LaPS in Pnma
functional: DFT (PBE)
net moment: 0.00 μB/atom

AlOI in Pca21
functional: r2SCAN+rVV10
computed band gap: 2.25 eV

U2BN in P-3m1
functional: DFT (r2SCAN)
energy of formation: -0.82 eV/atom

HoAgSe2 in I-42d
functional: hybrid DFT (HSE06)
remark: 4f levels left out
computed least direct gap: 3.19 eV

Gd2Pt17 in P-6m2
functional: DFT (PBE)
net moment: 0.73 μB/atom

CoFeF6 in P2/m
functional: r2SCAN+U fit to orders, Monte Carlo
Néel temperature by the fit to orders: 559 K

Be5B7 in P-43m
functional: DFT (PBE)
density: 2.41 g/cm³
energy above competing phases: -2 meV/atom
cohesive energy: 5.22 eV/atom
states at Fermi level: 0.09 per eV per atom

ZnMn2F6 in C2/m
functional: hybrid DFT (HSE06)
energy of formation: -2.78 eV/atom

KBa4Sb3O in I4/mcm
functional: DFT (r2SCAN)
volume: 36.8 Å³/atom

CePt2B in P6222
functional: DFT (r2SCAN)
bulk modulus: 144 GPa

ErS2 in P21/c, gap: HSE06, wavelength: 589, thickness: 500
functional: DFT (PBE)
remark: 4f levels left out
computed Kane energy of the transition across the least direct gap: 0.00 eV

UCoH in Cmcm, spin-unpolarized
functional: DFT (r2SCAN)
density: 13.42 g/cm³
cohesive energy: 4.18 eV/atom
states at Fermi level: 0.921 per eV per atom

Mo5PtB2 in I4/mcm
functional: DFT (PBE)
volume: 13.3 Å³/atom

TlBO3 in R-3c
functional: r2SCANh
net moment: 0.00 μB/atom

Ni2MnRhO6 in R3
functional: DFT (r2SCAN)
density: 6.42 g/cm³
energy above competing phases: 31 meV/atom
cohesive energy: 4.86 eV/atom
states at Fermi level: 0.26 per eV per atom

δ-AlO(OH) in Pmn21
functional: hybrid DFT (HSE06)
energy of formation: -2.36 eV/atom
measured: AlO(OH) (boehmite, Cmcm): formation enthalpy -987.4 kJ/mol (298 K)